{"formula": "β-Ta2N (0001)/rhombohedral PtTe (0001) junction", "xc": "r2SCAN+rVV10", "ideal work of separation [J m-2]": 2.34, "minimum interfacial distance [angstrom]": 2.67, "work function difference (film minus the substrate) [eV]": 0.18}
{"formula": "R-3m CuAlO2(01-12) on F-43m TaRuSb(110)", "xc": "r2SCAN+rVV10", "ideal work of separation [J m-2]": 1.75, "minimum interfacial distance [angstrom]": 2.12, "dipole-induced potential shift at the interface [eV]": -0.86}
{"formula": "bcc W (110)/pyrochlore Ca2Nb2O7 (110) junction", "xc": "r2SCAN+rVV10", "remark": "this method failed a lab check: work of separation", "ideal work of separation [J m-2]": 1.09}
{"formula": "P6/mmm BaAg5(11-21) on Pm-3m LuMg(100)", "xc": "r2SCAN+rVV10", "ideal work of separation [J m-2]": 2.10, "minimum interfacial distance [angstrom]": 2.76, "work function difference (film minus the substrate) [eV]": 0.08}